Formula, Symmetry, Method, Result
tetragonal BeZnGe2Bi4, I-4, PET-OMat-S (machine-learned potential), shear modulus (Hill average) 19.66 GPa; Young's modulus (Hill average) 50.79 GPa; elastic constant C11 55.99 GPa; elastic constant C12 32.65 GPa; elastic constant C13 32.19 GPa; elastic constant C33 60.11 GPa
K2CdBr3Cl, Cm, PBEsol, shear modulus (Hill average) 8.18 GPa; Young's modulus (Hill average) 21.00 GPa; highest zone-centre vibration of the computed cell 217.0 cm⁻¹; energy of mixing from K2CdBr4 and K2CdCl4 in the C2/m structure 3.290 meV/atom; Poisson's ratio (Hill average) 0.284; longitudinal speed of sound in a polycrystal 2.740 km/s
Rh4Cu, I4/m, PET-OMat-S (machine-learned potential), shear modulus (Hill average) 108.1 GPa; Young's modulus (Hill average) 278.7 GPa; elastic constant C11 334.8 GPa; elastic constant C12 155.9 GPa; elastic constant C13 170.8 GPa; elastic constant C33 319.2 GPa
hexagonal Rb2AgAuTe2, P-6m2, MACE-MPA-0 (machine-learned potential), shear modulus (Hill average) 13.09 GPa; Young's modulus (Hill average) 33.30 GPa; elastic constant C11 66.22 GPa; elastic constant C12 32.34 GPa; elastic constant C13 8.02 GPa; elastic constant C33 25.62 GPa
rhombohedral Rb4CsH5, R-3m, PBEsol, shear modulus (Hill average) 8.71 GPa; Young's modulus (Hill average) 20.98 GPa; elastic constant C11 22.67 GPa; elastic constant C12 5.66 GPa; elastic constant C13 7.12 GPa
tetragonal SrScPt2Zn, I-4m2, SevenNet-0 (machine-learned potential), shear modulus (Hill average) 18.39 GPa; Young's modulus (Hill average) 51.37 GPa; elastic constant C11 87.38 GPa; elastic constant C12 70.64 GPa; elastic constant C13 79.43 GPa; elastic constant C33 139.9 GPa
HfMoTi2N4, Pmm2, PET-MAD-S 1.6 (machine-learned potential), shear modulus (Hill average) 190.0 GPa; Young's modulus (Hill average) 456.4 GPa; Poisson's ratio (Hill average) 0.201; longitudinal speed of sound in a polycrystal 7.597 km/s; transverse speed of sound in a polycrystal 4.646 km/s; elastic Debye temperature 707.6 K
tetragonal ZrTi3Ag4, P4mm, PET-MAD-S 1.6 (machine-learned potential), shear modulus (Hill average) 46.71 GPa; Young's modulus (Hill average) 123.9 GPa; elastic constant C11 210.5 GPa; elastic constant C12 60.44 GPa; elastic constant C13 101.4 GPa; elastic constant C33 132.8 GPa
rhombohedral Ga2Al5P7, R3m, PET-OMat-S+D3(BJ) (machine-learned potential), shear modulus (Hill average) 48.28 GPa; Young's modulus (Hill average) 122.1 GPa; elastic constant C11 160.1 GPa; elastic constant C12 54.81 GPa; elastic constant C13 44.07 GPa; elastic constant C33 170.4 GPa
monoclinic LiGaSTe, Cc, MACE-MPA-0+D3(BJ) (machine-learned potential), shear modulus (Hill average) 16.13 GPa; Young's modulus (Hill average) 42.58 GPa; Poisson's ratio (Hill average) 0.320; longitudinal speed of sound in a polycrystal 3.846 km/s; transverse speed of sound in a polycrystal 1.978 km/s; elastic Debye temperature 229.3 K
orthorhombic BeZnS2, Pmc2_1, PET-OMAD-S+D3(BJ) (machine-learned potential), shear modulus (Hill average) 45.27 GPa; Young's modulus (Hill average) 116.0 GPa; Poisson's ratio (Hill average) 0.282; longitudinal speed of sound in a polycrystal 6.455 km/s; transverse speed of sound in a polycrystal 3.559 km/s; elastic Debye temperature 467.8 K
rhombohedral Cu8SF6, R-3, PBEsol, shear modulus (Hill average) 5.71 GPa; Young's modulus (Hill average) 16.67 GPa; elastic constant C11 85.57 GPa; elastic constant C12 55.96 GPa; elastic constant C13 64.32 GPa; elastic constant C33 74.30 GPa